AsLi6PS2Se6 (Cm) by CAM-B3LYP (remark: doubtful: it includes the strain energy of another functional's geometry) -> formation energy referenced to the Cm phases of Li3PSSe3 and Li3AsSSe3 0.556 meV atom⁻¹
La2Cu2GeSn (P-6m2), Ga substituting for Ge, 1 in 4 by HSE06 -> N(E) within ~0.4 eV of EF 0.301 states/eV per atom